DFT results

Ti2Ag [I4/mmm], Ir substituting for Ti, 1 in 18
functional: DFT-r2SCAN
remark: doubtful: this method may have relaxed the cell to another structure than the given one
substitution energy E_sub: -0.6 eV

InGaO3 II, iron incorporated on the indium sublattice, 1 in 6
functional: DFT-HSE06
calculated largest E_g near the Fermi energy: 3.283 eV
calculated HOMO-LUMO gap: 3.283 eV
net spin magnetic moment per cell: 5 μB
maximum local spin moment: 4.264 μB
experimental value: undoped InGaO3 (β-Ga2O3 type, C2/m): band gap 3.3 eV (approximate)

Mg2AuGaSe4 [I-42m], (100) surface, 11.9 Å film
functional: DFT (LDA)
electron affinity (EA): 4.9 eV

HfAl, (110) film, about 12 Å thick
functional: r2SCAN+rVV10
WF: 3.3 eV

MgCdZnSe3 [Imm2, #44], (010) surface plane, 6.2 Å film
functional: HISS
ionization potential: 6.5 eV

Nb3B4 [C2/m, #12], tantalum incorporated on the niobium sublattice (7-fold site), 1 in 15
functional: DFT-HSE06
substitution energy E_sub: 0.0 eV

L12 PtNi3, calcium incorporated on the nickel sublattice, 1 in 24
functional: DFT-r2SCAN
remark: doubtful
net spin magnetic moment per cell: 20.68 μB

Pt2Sn3 [R-3c, #167], (10-11) surface plane, 11.1 Å film
functional: SG4
remark: doubtful
density of states N(E) averaged over approximately E_F ± 0.2 eV: 0.536 states/eV per atom

In5Ga3Se5S3 [P3m1, #156]
functional: DFT-PBEsol
remark: doubtful: it includes the strain energy of another functional's geometry
formation energy from the elements: -0.5 eV/atom

SrBi2S4 [Cmcm], As substituting for S (next to 4 Bi), 4.17% As
functional: DFT-HSE06
cell parameter a: 4.043 Å
lattice constant b: 13.37 Å
unit-cell parameter c: 13.67 Å
doped-site bond distance d_avg, averaged over the 4 nearest neighbours: 2.902 Å
relative change in volume per atom: 0.808 %

RbH [Pm-3m, #221], neutral rubidium vacancy defect, 32-atom cell, Rb-rich
functional: DFT-HSE06
remark: doubtful: it includes the strain energy of another functional's geometry
formation energy E_f: 2.4 eV

Rb4K2AsP [C2/m, #12]
functional: DFT-HSE06
calculated bandgap energy: 0.5 eV

Sr3RhC3P2N [Pm]
functional: DFT-r2SCAN
bulk modulus B_0: 33 GPa

Ca2Au3Al4Si2 [Cmmm, #65]
functional: DFT-r2SCAN
formation energy from the elements: -0.6 eV/atom

Fe2NiZnN [P4/mmm, #123], neutral antisite nickel on the zinc sublattice, 30-atom cell, from the pure elements
functional: DFT-HSE06
remark: doubtful: it includes the strain energy of another functional's geometry
formation energy E_f: 0.1 eV

Zr3V3C [Fd-3m]
functional: DFT-r2SCAN
density of states N(E) averaged over approximately E_F ± 0.4 eV: 1.271 states/eV per atom

ScInSe2 [R3m, #160], antimony incorporated on the selenium sublattice (site 1 of 2), 1 in 26
functional: DFT-PBEsol
substitution energy E_sub: 1.9 eV

MgAl2Nb6C3 [Cm]
functional: DFT-r2SCAN
bulk modulus B_0: 167 GPa

layered perovskite K2ZnF4, neutral fluorine vacancy defect (2-fold site), 35-atom cell
functional: DFT-PBEsol
calculated largest E_g near the Fermi energy: 3.043 eV
calculated HOMO-LUMO gap: 0.258 eV

CrNi14Cu [P4/mmm, #123], neutral boron in an interstitial position, 32-atom cell
functional: DFT-r2SCAN
density of states N(E) averaged over approximately E_F ± 0.4 eV: 1.122 states/eV per atom
electron spin polarization in an energy window around E_F: -44.49 %
net spin magnetic moment per cell: 21.69 μB
maximum local spin moment: 2.732 μB

Ca2Pd6Si [R-3m, #166], (0001) surface plane, 5.0 Å film
functional: mBEEF
WF: 4.5 eV

Ti3W5O16 [P1, #1]
functional: DFT-r2SCAN
remark: doubtful: the cell and its end members may not have kept one structure
mixing enthalpy with respect to P21/c TiO2 and P21/c WO2: 0.303 meV atom⁻¹

In2PAs [Cm], (010) surface, 6.3 Å film
functional: DFT-HSE06
calculated lowest direct band-gap energy E_dir: 1.452 eV

LaTa2Fe3 [P4/mmm, #123], (110) surface plane, 6.4 Å film
functional: optPBE-vdW
WF: 3.8 eV